Calculated properties

r2SCAN gives the Ba-Sn-Bi compound Ba3Sn8Bi (P3m1) a density of states at the Fermi level of 0.70 per eV per atom.